Cd8Zn23CoTe32 in P-42m by r2SCAN+rVV10 -> formation energy -0.50 eV/atom